First-principles data

Calculations on gaseous Cu(nacnac)(SMe2) (name: (dimethyl sulfide)(N,N'-dimethyl-2,4-pentanediiminato)copper) with ωB97X-D3(BJ) yield a central atom–ligand distance d(Cu–N) of 1.952 Å, an interatomic distance d(Cu-S) of 2.195 Å, a N–Cu–N interatomic angle of 102 degrees, a narrowest N–Cu–S angle of 126 degrees and a largest nitrogen–copper–sulfur bond angle of 131 degrees.
Calculations on the reaction of OH⁻ with SiF₃-CH₂OH in water that breaks the Si-C bond (cluster model of an as-made or post-plasma low-k film) (explicit solvation by 3 further H2O, 1 mol dm⁻³ etchant, by an associative mechanism) with ωB97M-V/SMD//B3LYP-D4 (remark: this method missed its lab check) yield a Gibbs free energy of association of the separated reactants into the reactant complex at 25 °C of 8.1 kJ/mol, a Gibbs free energy of the first transition state (Si-O bond formation and H transfer) relative to the separated reactants at 25 °C of 18.3 kJ/mol, a Gibbs free energy of the intermediate (adduct) relative to the separated reactants at 25 °C of -75.7 kJ/mol, a relative Gibbs free energy of transition state 2 vs. separated reactants, Si–O bond forming, Si–C bond breaking and H transfer, at 25 °C of 63.1 kJ/mol and a product-complex free energy at 25 °C, referenced to the free reactants of -181.5 kJ/mol.
Calculations on an ordered monolayer of the sulfonic acid C8H18O3S (R-SO3H → RSO3* + H*, R = octyl, H* on a surface anion) on bare tetragonal SrTiO3(001), TiO2-ended (3-molecule cell, 4.95 molecules/nm²) with rev-vdW-DF2 (remark: this kind of calculation missed its lab check; such tilts were far too large) yield a mean chain tilt from the substrate normal of 29.3 degrees.
With HSE06 hybrid DFT, we obtain for B(Si)-O(N) in sinoite (Si₂N₂O) (energetically preferred configuration in each charge state) (remark: the supercell may bias an open shell's anisotropy; not checked against measurements) a thermodynamic transition level ε(+1/0) relative to the valence band maximum at a hydrostatic volumetric strain of -1.5% of 0.038 eV, a thermodynamic transition level ε(+1/0) relative to the valence band maximum at a hydrostatic volumetric strain of +1.5% of 0.006 eV, a (+1/0) charge transition level above the VBM at -2% biaxial strain in the (001) plane of 0.126 eV, a (+1/0) charge transition level above the VBM at +2% biaxial strain in the (001) plane of 0.007 eV and a (+1/0) charge transition level above the VBM at -1% strain under uniaxial stress along [100] of 0.040 eV.